the reaction NH* → H* + N* on Al/Cu-terminated η2-CuAl(001) (axes b < c < a) was studied in optB88-vdW//rev-vdW-DF2 (remark: the same calculation in rev-vdW-DF2 missed its lab check), where its activation barrier relative to the adsorbed reactant equals 1.77 eV.

Within rev-vdW-DF2//r2SCAN+rVV10, the removal of one surface atom as IrF6(g) on F/Ir(100) with 13.6 F atoms nm⁻² adsorbed on the originally clean surface (1.18 nm² slab cell) (remark: not checked against measurements; an upper bound) is found to have a lowest-energy removal cost among the sites examined, any ligands taken off the surface of 4.83 eV.

A surface O atom (bonded to H and Si, and to Si of the adsorbate; 3.3 Å below the adsorbate-free surface's top heavy atom) beside intact adsorbed SiCl2 on low-cristobalite SiO2 (101) facet carrying trimethylsilyloxy groups at 2.4/nm² and OH at 2.4/nm² (coverage = 0.61/nm2) was studied in r2SCAN ΔSCF on r2SCAN+rVV10 geometries (remark: its lab check passed, but had no case like this; one of several forms of this termination; at best metastable, as a reacted form is lower), where its BE(O 1s) relative to E_vac of the surface prior to adsorption (single-line experimental calibration) equals 538.95 eV, its O 1s chemical shift referenced to the substrate's own O 1s line equals 1.68 eV, its ΔBE_initial(O 1s) vs. substrate peak equals 1.84 eV and its final-state contribution to the O 1s core-level shift relative to the substrate peak equals -0.16 eV.

Within B3LYP-D4/C-PCM with no outer waters, [Te(C6H4O2)(OH)2] in aqueous solution (seesaw, singlet, ligand bound by 2 phenolic O; ligand, in any protonation state: catecholate) is found to have an O–H bond length for the most positively charged H of 0.976 Å, an E_ZPE of 297.2 kJ mol⁻¹ and a coordination number of the Te center of 4.

interstitial H near the interface of non-crystalline Al2O3 on β-Ga2O3(-201) (5.0 Å into the β-Ga2O3 from interface 2, bonded to 1 O at charge +1, bonded to 2 Ga at charge -1) was studied in hybrid DFT (HSE06) (remark: one site in one model; shallow levels aren't counted), where its stable charge across the gap of β-Ga2O3 equals 1 e.

Hf-site Ti neighboring Hf-site Si (Ti_Hf–Si_Hf) in monoclinic hafnium(IV) oxide (P2_1/c) (charge -1, spin 1/2, about C1 symmetry, nucleus: O with 1 Ti at 2.07 Å and 3 Hf at 2.17 to 2.26 Å, 2.07 Å from the atom with the most spin) was studied in hybrid DFT (HSE06), where its ¹⁷O A-tensor eigenvalue of smallest magnitude equals -0.49 MHz, its principal component of A(¹⁷O) with the second-largest magnitude equals 3.72 MHz, its largest-magnitude principal value of the ¹⁷O hyperfine tensor equals 4.21 MHz and its A_iso^core(¹⁷O) equals -0.40 MHz.

An O atom (bonded to 1 In and 2 Ga; 3.01 Å from the defect) at an O vacancy holding one H (charge -1; as H on metal; the missing O was bonded to 2 In and 1 Zn; nearest metals In at 1.5 Å, In at 1.8 Å, Zn at 2.1 Å, Ga at 3.3 Å and Zn at 3.5 Å) in InGaZnO4 (amorphous, low density, 5.24 g/cm³) was studied in HSE06 on r2SCAN geometries (remark: such values missed their lab check; a learned potential made the glass; it may ionize in a larger cell; metals trap two of the electrons, and in HSE06 such forms are almost never as stable as charge +1), where its C_Q(¹⁷O) equals 4.91 MHz.

Within DD-r2SCAN, Cd on Si's site in diamond cubic Si (Fd-3m) (net spin 1 μB at charge -1 and 0 μB at charge -2) (remark: the carrier changes its orbital on the way; such barriers missed their lab check, and real ones can be far lower) is found to have a classical e⁻ capture barrier (CCD curve crossing, q_initial = -1) of 0.07 eV, a ΔEb for e⁻ capture (Marcus), initial charge state -1 of 0.09 eV and an activation barrier for capture of a hole at charge -2, Marcus model of 0.96 eV.

Within HSE06 on r2SCAN geometries, a Ga atom (bonded to 4 O; 3.72 Å from the defect) at interstitial H (charge +1; as a hydroxyl; nearest metals Ga at 2.4 Å, Ga at 2.5 Å, Ga at 2.5 Å, Zn at 3.0 Å and Ga at 3.1 Å) in amorphous Ga-Zn oxide (Ga:Zn = 5:1) (remark: such values missed their lab check; a learned potential made the glass) is found to have a ⁷¹Ga quadrupolar coupling constant C_Q of -12.2 MHz.

Within DD-PBE0 on HSE06 geometries, Al-site Hg (Hg_Al) in α-aluminum(III) oxide (R-3c) (Q = +1, S = 1, ~C3) is found to have a combined contribution of all aluminum atoms to the net spin magnetisation of -0.03 electrons, a combined contribution of all mercury atoms to the net spin magnetisation of 0.43 electrons and a combined contribution of all oxygen atoms to the net spin magnetisation of 1.60 electrons.

Hf-site Zn (Zn_Hf) in zircon-type hafnium(IV) silicate (charge -1, spin 1/2, about Cs symmetry, nucleus: Zn with 6 O at 2.06 to 2.26 Å, part of the defect, 2.7 Å from the atom with the most spin) was studied in hybrid DFT (HSE06) (remark: this charge is never the stable one; the isotropic part lacks core polarization), where its a_iso(⁶⁷Zn) equals -5.72 MHz and its ⁶⁷Zn dipolar hyperfine coupling T (A∥ = a_iso + 2T) equals 0.64 MHz.

bromine adatom on a free-standing trigonal-prismatic (2H) MoTe2 monolayer was studied in r2SCAN+rVV10 (remark: not checked against measurements), where its binding energy of the free neutral atom to the sheet (positive if bound) equals 1.17 eV.

Within HSE06 on r2SCAN geometries, rutile GeO2 (P42/mnm) doped with Si on 4.17% of the Ge sites (1.5×10²¹ cm⁻³) (periodic charge-neutral doping, pristine r2SCAN lattice constants, SOC not included) (remark: this method missed its lab check) is found to have a computed change in the gap between the host-like VBM and CBM on doping of -0.003 eV.

Within RPBE//rev-vdW-DF2, COOH adsorbed at the Si-terminated ZrSi2(021) surface, indexed with c < a < b (remark: the same calculation in rev-vdW-DF2 missed its lab check) is found to have an energy of formation from H2O(g), CH4(g) and H2(g) of 1.69 eV.

Within RPBE on rescaled r2SCAN geometries, Br in an interstitial position (Br_i) in IrAl (Pm-3m) (energetically most favorable site, gaseous Br2 as the Br reservoir) (remark: not checked against measurements; the real crystal is probably full of vacancies, unlike this ideal one; the small cell strains the interstitial, raising its energy) is found to have a solution energy without ZPE correction of 10.19 eV and an energy of solution corrected for zero-point vibrations using r2SCAN frequencies of 10.23 eV.

Cr migration by the vacancy mechanism in Au (Fm-3m) (on Au's site, paired with a vacancy of Au) was studied in optB86b-vdW on r2SCAN geometries (remark: the same calculation in r2SCAN missed its lab check on differences between solutes), where its Q with thermal equilibrium vacancies equals 1.52 eV and its diffusion activation energy at constant vacancy concentration equals 0.90 eV.